DFT results

- CuPtPdFe in I-4m2, No. 119: r2SCAN atomic volume 13.6 Å³/atom
- SnZr<sub>4</sub>GeC<sub>2</sub> in P-6m2, No. 187: r2SCAN atomic volume 17.3 Å³/atom